## AuInSn in F-43m, (110) surface, 9.3 Å film
PBEsol results
surface energy σ: 0.6 J m⁻²